formula	system	method	remark	result
single Y adatom on a MoTe₂ monolayer	-	r²SCAN+rVV10	-	distance to the nearest Te atom (at the easiest hop's saddle) 2.94 Å; height above the clean surface's outermost atom (at the easiest hop's saddle) 2.20 Å; Bader charge (at the easiest hop's saddle) 1.01 e; magnitude of its Hirshfeld spin moment (at the easiest hop's saddle) 1.39 μB
hydroxylated (0001) surface of wurtzite ZnO with 5.6 bridging OH groups per nm²	O atom (in HO2; bonded to O, and to Zn of the surface; accepting an H bond from O) of reacted H2O2 (split into HO2 (on Zn) and H (on O)), surface coverage 0.92 nm⁻²	r²SCAN+rVV10	the slab has an unscreened polarization field; other products may be lower	bond length O-O 1.48 Å; bond length O-Zn (to the surface) 1.99 Å; hydrogen-bond length from H to its acceptor (accepted from O) 1.53 Å; height above the adsorbate-free surface's top heavy atom 0.6 Å